Simulation summary

1. cleavage of surface-bound SiI3N(C(CH3)(NCH3))(CH3) into SiI2N(C(CH3)(NCH3))(CH3) and I adsorbates on MnP-type RhSi(011) with silicon termination (lattice constants b < a < c): rev-vdW-DF2 (remark: not checked against measurements; a lower, chelated state may have been missed) ΔEr (each adsorbed species calculated separately) -2.04 eV
2. splitting of adsorbed Al(N(CH3)2)3F into surface-bound Al(N(CH3)2)3 and one fluorine adatom on the aluminum-terminated (110) face of Al3Ti: r²SCAN+rVV10//rev-vdW-DF2 (remark: this method puts whole depositions too far uphill) ΔEr (each adsorbed species calculated separately) -0.01 eV
3. the reaction HF* + O* → OH* + F* on Ir(211): rev-vdW-DF2 (remark: not checked against measurements) ΔEr (each adsorbed species calculated separately) -0.56 eV
4. reaction Ru(dmbd)* → Ru* + dmbd* on Ru(10-11), dmbd: 2,3-dimethylbutadiene: rev-vdW-DF2 (remark: this method puts whole depositions too far uphill) ΔEr (each adsorbed species calculated separately) -0.22 eV
5. SiOCH, modeled as methylated amorphous SiO2 with 2.8 Si-CH3 and 1.4 OH per nm², reaction O-H* + Ru(cymene)(chd) → O-Ru(chd)(cymene·H)* (Ru(cymene)(chd) = (1,3-cyclohexadiene)(p-cymene)ruthenium) at a full inhibitor layer of bis(dimethylamino)dimethylsilane (bound by SiMe2(NMe2)2 + H* → SiC4H12N* + C2H7N; 0.7 per nm²), 1.45 nm² periodic slab model: HSE06-D3(BJ)//r²SCAN+rVV10 (remark: not checked against measurements; one patch of a glass that a learned potential made; the slab may have a lower form) reaction energy with the products still adsorbed, referenced to the separated reactants 0.34 eV
6. surface reaction WF6(ads) + SiCl3(ads) → WF5(ads) + SiCl3F(ads) on Si-terminated tetragonal WSi2(112): optB88-vdW//rev-vdW-DF2 (remark: this method puts whole depositions too far uphill) ΔEr (each adsorbed species calculated separately) 0.06 eV
7. the reaction CH3C(CH3)NH* → CH3C(CH3)N* + H* on N-terminated ε-TaN(10-11): rev-vdW-DF2 (remark: not checked against measurements) ΔEr (each adsorbed species calculated separately) -0.38 eV
8. amorphous Ta2O5 surface with an OH density of 4.7 nm⁻², reaction MoCl5 → MoCl4* + Cl* at a full inhibitor layer of ethanol (bound by EtOH + OH* → C2H5O* + H2O; 4.7 per nm²), 1.27 nm² periodic slab model: optB88-vdW//r²SCAN+rVV10 (remark: not checked against measurements; in the adsorbed product the ligand only bridges to the surface; one patch of a glass that a learned potential made; the slab has a lower form) reaction energy with the products still adsorbed, referenced to the separated reactants -0.24 eV
9. a-Si3N4 slab terminated by NH2 (4.3 nm⁻²) and NH (4.3 nm⁻²), reaction [C2H3O2]* + MoO2Cl2 → Cl* + [C2H3O2]MoO2Cl at a full inhibitor layer of acetic acid (bound by AcOH + NH2* → C2H3O2* + NH3; 4.3 per nm²), 1.16 nm² periodic slab model: r²SCAN+rVV10 (remark: not checked against measurements; its edge-sharing tetrahedra may be unusually reactive; one patch of a glass that a learned potential made; the slab has a lower form) ΔEr for non-interacting reactants going to non-interacting products 0.41 eV
10. breakdown of Al(CH2CHCH2)(C2H5) already adsorbed on Al/Ir-terminated IrAl(110) into Al(C2H5)* and CH2CHCH2*: r²SCAN+rVV10//rev-vdW-DF2 (remark: this method puts whole depositions too far uphill) ΔEr (each adsorbed species calculated separately) -0.51 eV
11. bare amorphous Al2O3, reaction SiMe3(NMe2) → SiC4H12N* + CH3* (SiMe3(NMe2) = (dimethylamino)trimethylsilane), 1.11 nm² cell: r²SCAN+rVV10 (remark: not checked against measurements; one patch of a glass that a learned potential made) reaction energy with the products still adsorbed, referenced to the separated reactants -2.55 eV
12. decomposition CH3NC(CH3)NCH2* → CH2NC(CH3)NCH2* + H* over Ni-terminated δ-Ni2Si(100), indexed with b < a < c: optB88-vdW//rev-vdW-DF2 (remark: not checked against measurements) ΔEr (each adsorbed species calculated separately) 0.68 eV
13. loss of one H atom from adsorbed CHOH to the Ni(111) surface, leaving COH* and H*: optB88-vdW//rev-vdW-DF2 (remark: not checked against measurements) ΔEr (each adsorbed species calculated separately) -0.73 eV
14. the reaction SiH2F* → SiH2* + F* on Si/Ti-terminated C54-TiSi2(131) (axes a < b < c): rev-vdW-DF2 (remark: not checked against measurements) ΔEr (each adsorbed species calculated separately) -0.58 eV
15. pristine (100) surface of TiN, reaction [C4H10N]* + Ru(tmm)(CO)3 → [C4H10N]Ru(tmm)(CO)2* + CO (Ru(tmm)(CO)3 = tricarbonyl(trimethylenemethane)ruthenium) at a full inhibitor layer of butylamine (bound by BuNH2 → C4H10N* + ½ H2; 5.6 per nm²), less one molecule per cell,, 1.78 nm² periodic slab model: optB88-vdW//r²SCAN+rVV10 (remark: not checked against measurements; the separated products may be too high) ΔEr for non-interacting reactants going to non-interacting products 1.40 eV
16. splitting of surface-bound MoH into surface-bound Mo and H atoms on (10-11)-oriented, Si-terminated hexagonal MoSi2: rev-vdW-DF2 (remark: this method puts whole depositions too far uphill) ΔEr (each adsorbed species calculated separately) -0.23 eV
17. transfer of one chlorine atom from adsorbed Al(acac)Cl2 to the Al/Rh-terminated RhAl(110) surface to form adsorbed Al(acac)Cl, acac: acetylacetonate: r²SCAN+rVV10//rev-vdW-DF2 (remark: this method puts whole depositions too far uphill) ΔEr (each adsorbed species calculated separately) -0.25 eV
18. Si0.5Ge0.5(100)-(2×1), with one H on each dimer atom, etch step (*Si)2(*SiH)GeH + F2(g) → (*Si)2GeHF + *SiHF (F2 breaking the Ge-Si dimer bond), at a site where one Ge atom starts bonded to H at 1.54, Si at 2.40, Si at 2.41, Si at 2.44 Å, 1.22 nm² cell: rev-vdW-DF2//r²SCAN+rVV10 (remark: not checked against measurements; one random arrangement of the alloy) reaction energy from the separated reactants to the product -6.73 eV, minimum ΔE_rxn over the sites sampled (separated reactants → product) -6.88 eV
19. amorphous TiO2 surface with an OH density of 4.1 nm⁻², reaction MoO2Br2 → MoO2Br* + Br*, 1.46 nm² periodic slab model: rev-vdW-DF2//r²SCAN+rVV10 (remark: not checked against measurements; one patch of a glass that a learned potential made) reaction energy with the products still adsorbed, referenced to the separated reactants -0.81 eV
20. otherwise H-covered Ge(110), reaction SiH2CH3* → SiH* + CH4(g) (elimination from an adsorbed fragment; the group's CH3 leaves with one of its own H atoms) at two bonded surface atoms (Ge-SiH2CH3 and Ge-H), 1.36 nm² cell: HSE06-D3(BJ)//r²SCAN+rVV10 (remark: not checked against measurements) energy change of reaction, final state = separated products 1.81 eV, reaction energy, final state = products on the surface before desorption 1.65 eV, desorption energy E_des (gaseous product) 0.16 eV
21. loss of one H atom from adsorbed CH2CHCHCH to the Rh(111) surface, leaving CH2CHCHC* and H*: rev-vdW-DF2 (remark: not checked against measurements) ΔEr (each adsorbed species calculated separately) -0.17 eV
22. cleavage of Ti(C2H5)Cl3* into TiCl3* and C2H5* on γ-TiAl(110) terminated by Al: r²SCAN+rVV10//rev-vdW-DF2 (remark: this method puts whole depositions too far uphill; the energy of spin polarization is rev-vdW-DF2's; the slab's lower magnetic state isn't used) ΔEr (each adsorbed species calculated separately) 0.51 eV
23. loss of one H atom from adsorbed CH3CH to the Mo(111) surface, leaving CH2CH* and H*: r²SCAN+rVV10//rev-vdW-DF2 (remark: not checked against measurements) ΔEr (each adsorbed species calculated separately) -0.55 eV
24. surface dissociation step SiH2Cl* + * → SiHCl* + H* on Ni/Si-terminated NiSi(111): RPBE//rev-vdW-DF2 (remark: not checked against measurements) ΔEr (each adsorbed species calculated separately) -0.53 eV